Calculated properties

formula  theory  remark  result
amorphous Hf77Si9Zr9Ta5 oxide  r2SCAN+rVV10  a learned potential made the glass  density d 8.65 g cm⁻³
amorphous (HfO2)0.4(ZrO2)0.4(BaO)0.2  r2SCAN+rVV10  a learned potential made the glass  density d 6.85 g cm⁻³
amorphous Zn44In30Ga15Al11 oxide  r2SCAN+rVV10  a learned potential made the glass  volumetric mass density 5.673 g cm⁻³; E-modulus 99.693 GPa; ⟨CN_cation⟩ 4.635; mean bond length 2.006 Å; formation energy E_f -1.895 eV per atom
amorphous W45Ta23B32 (at.%)  r²SCAN  a learned potential made the glass  density d 15.8 g cm⁻³
amorphous Ca55Al45 (at.%)  r²SCAN  a learned potential made the glass  density d 1.95 g cm⁻³
amorphous Co68Si20B12 (at.%)  r²SCAN  a learned potential made the glass; some cells are partly ordered  density d 7.63 g cm⁻³
amorphous Ge10Sb21Te59Se10 (at.%)  r2SCAN+rVV10  a learned potential made the glass  volumetric mass density 5.618 g cm⁻³; E-modulus 19.896 GPa; mean coordination number 2.630; mean bond length 2.783 Å; formation energy E_f 0.000 eV per atom
amorphous Si75Al25 oxynitride with 5% N  r2SCAN+rVV10  a learned potential made the glass  volumetric mass density 2.412 g cm⁻³; E-modulus 80.224 GPa; ⟨CN_cation⟩ 4.005; mean bond length 1.661 Å; formation energy E_f -2.865 eV per atom
amorphous Hf0.68Lu0.32O0.736N0.736  r2SCAN+rVV10  a learned potential made the glass  density d 9.76 g cm⁻³
amorphous (TiO2)0.824(Nb2O5)0.176  r2SCAN+rVV10  a learned potential made the glass  density d 4.05 g cm⁻³
amorphous Hf30Zr25Ti23Al22 oxide  r2SCAN+rVV10  a learned potential made the glass  density d 5.98 g cm⁻³
amorphous Ge26S74 (at.%)  r2SCAN+rVV10  a learned potential made the glass  density d 2.50 g cm⁻³
amorphous (SiO2)0.52(SrO)0.4(MgO)0.08  r2SCAN+rVV10  a learned potential made the glass  volumetric mass density 3.410 g cm⁻³; E-modulus 64.894 GPa; ⟨CN_cation⟩ 5.225; mean bond length 2.166 Å; formation energy E_f -3.166 eV per atom
amorphous In14Si19As7Se60 (at.%)  r2SCAN+rVV10  a learned potential made the glass  density d 4.11 g cm⁻³
amorphous Ge21Si18As27Se34 (at.%)  r2SCAN+rVV10  a learned potential made the glass  volumetric mass density 4.270 g cm⁻³; E-modulus 32.299 GPa; mean coordination number 3.040; mean bond length 2.417 Å; formation energy E_f -0.101 eV per atom
amorphous (Ta2O5)0.201(GeO2)0.39(SiO2)0.312(Nb2O5)0.097  r2SCAN+rVV10  a learned potential made the glass; the cells have voids  density d 4.61 g cm⁻³
amorphous Ga14Ge23S63 (at.%)  a learned potential  -  volumetric mass density 2.993 g cm⁻³; total atomic number density 38.620 atoms/nm³; mean coordination number 2.832
amorphous (HfO2)0.675(Ta2O5)0.325  r2SCAN+rVV10  a learned potential made the glass  volumetric mass density 8.657 g cm⁻³; E-modulus 120.718 GPa; ⟨CN_cation⟩ 6.245; mean bond length 2.054 Å; formation energy E_f -3.364 eV per atom
amorphous (SiO2)0.693(Sc2O3)0.176(Al2O3)0.131  a learned potential  -  volumetric mass density 2.680 g cm⁻³; total atomic number density 73.578 atoms/nm³; ⟨CN_cation⟩ 4.472
amorphous Ge10Se90  r2SCAN+rVV10  a learned potential made the glass  volumetric mass density 4.217 g cm⁻³; E-modulus 12.202 GPa; mean coordination number 2.200; mean bond length 2.368 Å; formation energy E_f 0.000 eV per atom
amorphous (SrO)0.456(SiO2)0.374(Al2O3)0.17  a learned potential  -  volumetric mass density 3.409 g cm⁻³; total atomic number density 68.013 atoms/nm³; ⟨CN_cation⟩ 5.161
amorphous Sb29Ge26Te24Se21  r2SCAN+rVV10  a learned potential made the glass  volumetric mass density 5.481 g cm⁻³; E-modulus 26.707 GPa; mean coordination number 2.883; mean bond length 2.686 Å; formation energy E_f -0.012 eV per atom
amorphous Sn57Zn27Mg16 oxide  r2SCAN+rVV10  a learned potential made the glass  density d 5.93 g cm⁻³
amorphous (SnO2)0.616(In2O3)0.163(HfO2)0.221  r2SCAN+rVV10  a learned potential made the glass  volumetric mass density 7.120 g cm⁻³; E-modulus 114.125 GPa; ⟨CN_cation⟩ 5.878; mean bond length 2.096 Å; formation energy E_f -2.133 eV per atom